compound & space group & case & functional & strain perpendicular to the (0001) plane [%] \\
\hline
NbWS4 & P-6m2 & +2% biaxial strain in the (0001) plane & PBE+D3(BJ) & -0.424 \\